{"formula": "[B(HO2)(OH)3]⁻ = [B(O2)(OH)3]²⁻ + H⁺ (aqueous)", "case": "ligand, in any protonation state: peroxide", "xc": "ωB97M-V/SMD//B3LYP-D4 with 12 explicit outer waters", "remark": "this method missed its lab check; the method's mean absolute error on like measurements is 1.6 log units", "−log₁₀ K_a (T = 25 °C)": 10.7, "standard molar Gibbs energy of reaction at 25 °C [kJ mol⁻¹]": 61.3}
{"formula": "shandite-type Pd3Pb2Se2", "case": "structure optimized with r2SCAN", "xc": "LAK + Boltzmann transport with a constant relaxation time", "remark": "the same calculation in r2SCAN missed its lab check on Hall coefficients for a constant mean free path; the mean Hall coefficient's sign depends on the scattering that is assumed", "ordinary R_H (B ∥ a, B → 0, 295 K) [×10⁻¹⁰ m³/C]": -20.8, "295 K low-field ordinary Hall coefficient (B along c, electrons negative, holes positive) [×10⁻¹⁰ m³/C]": -12.0, "directional mean of the ordinary Hall coefficient for ω_cτ ≪ 1 at 295 K (R_H < 0 for electrons) [×10⁻¹⁰ m³/C]": -17.8}